{"formula": "Ba24HgHf5O36", "sg": "P-3", "case": "(10-11) surface", "xc": "DFT (r2SCAN)", "E_surf [J m-2]": 0.75}
{"formula": "MgBeI4", "sg": "I222", "xc": "r²SCAN+rVV10", "E_f [eV/atom]": -0.88}
{"formula": "Ca2Au9Zn2Sn", "sg": "C222", "case": "neutral calcium vacancy (VCa), Ca-rich", "xc": "DFT (r2SCAN)", "formation energy [eV]": 3.16}
{"formula": "PtTi4O10", "sg": "I41/a", "xc": "DFT (r2SCAN)", "net magnetic moment μ [μB/atom]": 0.00}